Calculated properties

## orthorhombic YNi2Ga (Pmma, no. 51)
DFT-r2SCAN results
Y 4d contribution to N(E_F) in states per eV per Y atom: 0.43
Ni 3d contribution to N(E_F) in states per eV per Ni atom: 0.48
Ga 4s contribution to N(E_F) in states per eV per Ga atom: 0.033
Ga 4p contribution to N(E_F) in states per eV per Ga atom: 0.33

## hexagonal Hf4PN3 (P6_3/mmc, no. 194)
DFT-r2SCAN results
Hf 5d contribution to N(E_F) in states per eV per Hf atom: 0.27
P 3p contribution to N(E_F) in states per eV per P atom: 0.067
N 2p contribution to N(E_F) in states per eV per N atom: 0.050

## tetragonal TaFePd6 (P4/mmm, no. 123)
DFT-r2SCAN results
Ta 5d contribution to N(E_F) in states per eV per Ta atom: 0.33
Fe 3d contribution to N(E_F) in states per eV per Fe atom: 1.71
Pd 4d contribution to N(E_F) in states per eV per Pd atom: 0.087

## orthorhombic Y2CoRhZn (Imm2, no. 44)
DFT-r2SCAN results
Y 4d contribution to N(E_F) in states per eV per Y atom: 0.54
Co 3d contribution to N(E_F) in states per eV per Co atom: 0.52
Rh 4d contribution to N(E_F) in states per eV per Rh atom: 0.21
Zn 3d contribution to N(E_F) in states per eV per Zn atom: 0.005

## Zr3Ga (Pm-3m)
DFT-r2SCAN results
Zr 4d contribution to N(E_F) in states per eV per Zr atom: 0.70
Ga 4s contribution to N(E_F) in states per eV per Ga atom: 0.015
Ga 4p contribution to N(E_F) in states per eV per Ga atom: 0.21

## orthorhombic MnFe4Si3 (Amm2, no. 38)
DFT-r2SCAN results
Mn 3d contribution to N(E_F) in states per eV per Mn atom: 0.45
Fe 3d contribution to N(E_F) in states per eV per Fe atom: 0.90
Si 3p contribution to N(E_F) in states per eV per Si atom: 0.14

## rhombohedral Sc3Ni7Zn2 (R-3m, no. 166)
DFT-r2SCAN results
Sc 3d contribution to N(E_F) in states per eV per Sc atom: 0.45
Ni 3d contribution to N(E_F) in states per eV per Ni atom: 0.47
Zn 3d contribution to N(E_F) in states per eV per Zn atom: 0.012

## CaRh5P2 (Immm)
DFT-r2SCAN results
Ca 3d contribution to N(E_F) in states per eV per Ca atom: 0.13
Rh 4d contribution to N(E_F) in states per eV per Rh atom: 0.55
P 3p contribution to N(E_F) in states per eV per P atom: 0.19

## monoclinic CrZn2 (C2/m, no. 12)
DFT-r2SCAN results
Cr 3d contribution to N(E_F) in states per eV per Cr atom: 0.37
Zn 3d contribution to N(E_F) in states per eV per Zn atom: 0.007

## tetragonal Zr4N3 (I4/mmm, no. 139)
DFT-r2SCAN results
Zr 4d contribution to N(E_F) in states per eV per Zr atom: 0.70
N 2p contribution to N(E_F) in states per eV per N atom: 0.11

## tetragonal Ba2Ag3InAl4 (P-4m2, no. 115)
DFT-r2SCAN results
Ba 5d contribution to N(E_F) in states per eV per Ba atom: 0.69
Ag 4d contribution to N(E_F) in states per eV per Ag atom: 0.066
In 5s contribution to N(E_F) in states per eV per In atom: 0.034
In 5p contribution to N(E_F) in states per eV per In atom: 0.26
Al 3p contribution to N(E_F) in states per eV per Al atom: 0.65

## cubic MgCu4In (F-43m, no. 216)
DFT-r2SCAN results
Cu 3d contribution to N(E_F) in states per eV per Cu atom: 0.13
In 5s contribution to N(E_F) in states per eV per In atom: 0.059
In 5p contribution to N(E_F) in states per eV per In atom: 1.04

## orthorhombic Li4AgAl (Immm, no. 71)
DFT-r2SCAN results
Ag 4d contribution to N(E_F) in states per eV per Ag atom: 0.036
Al 3p contribution to N(E_F) in states per eV per Al atom: 0.69

## FeNi4Pt (Cmmm)
DFT-r2SCAN results
Fe 3d contribution to N(E_F) in states per eV per Fe atom: 0.40
Ni 3d contribution to N(E_F) in states per eV per Ni atom: 0.66
Pt 5d contribution to N(E_F) in states per eV per Pt atom: 0.26

## YAu3Zn3 (R-3)
DFT-r2SCAN results
Y 4d contribution to N(E_F) in states per eV per Y atom: 0.61
Au 5d contribution to N(E_F) in states per eV per Au atom: 0.044
Zn 3d contribution to N(E_F) in states per eV per Zn atom: 0.004

## orthorhombic TaMo3 (Imma, no. 74)
DFT-r2SCAN results
Ta 5d contribution to N(E_F) in states per eV per Ta atom: 0.27
Mo 4d contribution to N(E_F) in states per eV per Mo atom: 0.34